[RPBE//r2SCAN+rVV10] fluorinated rutile SnO₂(110) surface with F coverage of 9.3 nm⁻², reaction Sn(C2H5)* + F* + C2H6(g) → Sn(C2H5)2* + HF(g) at a top Sn atom (originally bonded to 5 O and 1 F), lateral cell area of 1.29 nm² (remark: not checked against measurements; a state may be metastable; sensitive to the slab's thickness): reaction energy of the ligand's uptake = 2.19 eV
[rev-vdW-DF2//r2SCAN+rVV10] initially bare (10-10) surface of GaN after replacing 4.1 N per nm² with 3 F each, removal of one surface atom as GaF3(g), lateral cell area of 0.99 nm² (remark: not checked against measurements; an upper bound): ΔE_rem (minimum over sites found, any ligands supplied by the surface) = 2.60 eV
[r2SCAN on r2SCAN+rVV10 geometries] bare MgO(100), C atom (bonded to H, O and 2 C) of intact adsorbed iPrOH, coverage 0.71 per nm²: Bader atomic charge q(C) in the electronic ground state = 0.53 e, final-state Bader charge of C, including the core-hole charge = -0.60 e, number of electrons gained by the adsorbate on core-hole formation from Bader analysis, which overestimates the charge transfer = 0.12
[HSE06 ΔSCF on r2SCAN+rVV10 geometries] pristine GaAs (110) facet, C atom (bonded to H, 2 C and Zr; one of 5 alike) of intact adsorbed ZrCp(NMe2)3, adsorbed at an areal density of 0.74/nm² (remark: its lab check passed, but had no case like this): binding energy Eb of the carbon 1s level with respect to the vacuum level of the surface without adsorbates (calibrated to one measured line) = 289.76 eV
[RPBE on rescaled PBEsol geometries] cobalt metal (Co) (Fm-3m), A-type step on the (111) surface, no reconstruction, monolayer-high, from the (112) vicinal surface with 5.7 Å wide terraces (remark: such dipoles came out smaller than the few measured ones): step-edge dipole p_step per unit cell along the step (positive if the work function drops) = 0.190 D
[r2SCAN+rVV10] amorphous In₂O₃ network, reaction In-O + NH3 → In-NH2 + H-O of one molecule with one In-O bond, at one 2.15 Å In–O bond chosen for a low-energy product, with the attacked In bonded to 6 O and the leaving O bonded to 4 In at 95°, 103° and 124° to the bond (remark: this method missed its lab check on reaction energies; a learned potential made the glass; other bonds change too; the search is unsure in glasses with a metal): E(product) − E(empty glass) − E(free molecule) = 0.11 eV
[LC-ωPBE-D3(BJ)/SMD//B3LYP-D4] water attack on the SiN_x model cluster SiF₃-N(SiH₃)₂ in the aqueous phase with rupture of the Si–N bond, associative reaction in pure water with 2 more waters included explicitly (remark: this method missed its lab check): free energy of adduct intermediate IM3 with respect to the isolated reactants at 25 °C = 14.3 kJ/mol, ΔG(isolated reactants → TS4 with 2 H transfers) at 25 °C = 33.9 kJ/mol, ΔG of adduct intermediate IM4 with respect to the separate reactants at 25 °C = 5.2 kJ/mol, relative Gibbs energy of transition state 5 (Si–N scission, 25 °C, separated reactants = 0) = 13.3 kJ/mol, relative Gibbs energy of the post-reaction complex (25 °C, separated reactants as zero) = -18.1 kJ/mol
[r²SCAN] amorphous oxide of In and Ga in the atomic ratio 2:1, In atom (bonded to 6 O; 2.70 Å from the defect) at interstitial H (charge -1; as a hydroxyl; nearest metals Ga at 2.4 Å, In at 2.7 Å, In at 2.8 Å, Ga at 2.8 Å and In at 3.0 Å) (remark: such values missed their lab check, which had only other elements; a learned potential made the glass; it may ionize in a larger cell; metals trap two of the electrons, and in HSE06 such forms are almost never as stable as charge +1): ¹¹⁵In C_Q = 294 MHz, ηQ = 0.33
[r2SCAN+rVV10] OH-terminated amorphous InGaZnO₄ (6.9 OH nm⁻²), band of the symmetric C-H stretch of CH3 bonded to Si (the higher in wavenumber of 2 such; one mode per cell) at the reacting site after the step O-H* + O-SiMe2(NMe2)* → (O)2SiMe2* + HNMe2 (earlier: SiMe2(NMe2)2 binds at O-H and loses NMe2 as HNMe2), lateral cell size 1.2 nm² (remark: one small patch, and a learned potential made the glass; the product may have lower forms): average length of the stretching bonds = 1.094 angstrom, longitudinal interatomic force constant (Cartesian IFC) of the bond = 30.1 eV/Å²
[r²SCAN] fluorite calcium difluoride, substitutional Na on the Ca site next to H in an interstitial position, charge 0, C2v symmetry, local vibrational mode: the 3rd highest of 4, a bend or wag of H across its bonds to F and F: deuterium isotopic shift Δν in the harmonic approximation (D substituted for the defect H) = -299.7 cm-1, H/D wavenumber ratio in the harmonic approximation on deuteration of the defect = 1.380
[harmonic transition-state theory on optB88-vdW//rev-vdW-DF2] reaction H2* → 2 H* on Al-terminated γ-TiAl(110) precovered with 13.9 N per nm², simulation cell of 1.37 nm² in the surface plane (remark: the same calculation in rev-vdW-DF2 missed its lab check on clean surfaces' barriers; the surface itself rearranges; the layer rearranges into a lower form than its reference; an adsorbed state may be short-lived; the layer has a lower arrangement that the search missed; counts from the reactant's rearranged layer; the top may be too high, as its layer is in a higher form than the reactant's; may include a further rebuilding of the surface; a lower path may have been missed): decadic logarithm of the forward rate coefficient in s⁻¹ at 200 °C = 7.3, decadic logarithm of the forward rate coefficient in s⁻¹ at 300 °C = 8.2, decadic logarithm of the forward rate coefficient in s⁻¹ at 400 °C = 8.8
[optB88-vdW//rev-vdW-DF2] reaction Cu(P(CH3)3)(Cp)* → Cu(cyclo[CCHCHCHCH])(P(CH3)3)* + H* on Al-terminated θ-CuAl2(001) precovered with 21.9 Cu per nm², simulation cell of 1.83 nm² in the surface plane (remark: the same calculation in rev-vdW-DF2 missed its lab check on clean surfaces' barriers; the layer has a lower arrangement that the search missed; the surface itself rearranges; the layer is metastable): Ea,app (from the gas-phase reactant) = -1.33 eV, transition-state destabilisation relative to the clean surface, both energies referenced to the gas (positive = less stable) = -0.49 eV